Crystal; Symmetry; Functional; Remark; SHG tensor component d23 [pm/V]; SHG tensor component d16 [pm/V]; SHG tensor component d22 [pm/V]; SHG tensor component d14 [pm/V]
RbAu(IO3)4; C2; DFT (r2SCAN); signs depend on the cell's orientation; 7.68; 6.73; 4.56; -2.19